Simulation summary

[r²SCAN] InGaZnO4 in a low-density amorphous state at 5.24 g/cm³, O atom (bonded to 2 Ga and 1 Zn; 3.15 Å from the defect) at an O vacancy (charge +2; the missing O was bonded to 1 In and 2 Ga; nearest metals Ga at 1.9 Å, Ga at 2.2 Å, In at 2.7 Å, Ga at 3.2 Å and Zn at 3.5 Å) (remark: such values missed their lab check; a learned potential made the glass): quadrupole coupling C_Q of ¹⁷O = 4.07 MHz, field-gradient asymmetry η = 0.82